First-principles data

1. CoFeB [No. 69]: r²SCAN mean Bader charge (Fe) 0.40 e, mean Bader charge (Co) 0.13 e, mean Bader charge (B) -0.54 e
2. La4Ag2Au3 [C2/m]: r²SCAN mean Bader charge (La) 1.39 e, mean Bader charge (Ag) -0.77 e, mean Bader charge (Au) -1.34 e